Computed values

revTPSS predicts that TcIr4 [I4/m] has an enthalpy of formation of -0.11 eV atom⁻¹.
r²SCAN+rVV10 gives chalcopyrite magnesium silicon arsenide [I-42d, #122] an enthalpy of formation of -0.41 eV atom⁻¹.
r²SCAN+rVV10 gives Ba2Ca2P2O [I4/mmm, #139] an enthalpy of formation of -1.94 eV atom⁻¹.
DFT-r2SCAN predicts that V3Fe [Pm-3n] has an enthalpy of formation of -0.07 eV atom⁻¹.
r²SCAN+rVV10 gives Pd6HgTe2 [I-4m2, #119] an enthalpy of formation of -0.24 eV atom⁻¹.
r²SCAN+rVV10 predicts that PbIn2Te4 [Cccm, #66] has an enthalpy of formation of -0.42 eV atom⁻¹.
DFT-HSE06 gives LaSnO [P4/nmm, #129] an enthalpy of formation of -2.27 eV atom⁻¹.
DFT-r2SCAN predicts that MnAl2Si [P63/mmc, #194] has an enthalpy of formation of -0.18 eV atom⁻¹.